Calculated properties

At the LDA level, Sc2SiGeSe6 [R3] (-4.5% biaxial strain in the (0001) plane, other dimensions held) shows an energy relative to the unstrained cell of 41.30 meV/atom and a mean in-plane stress, positive in tension of -6.942 GPa. According to MEAM (force field), trigonal Cu2 Ni1 [P-3m1] (+2.25% uniaxial strain along [11-20]) has an energy relative to the unstrained cell of 2.798 meV/atom and a uniaxial stress, positive in tension of 3.298 GPa.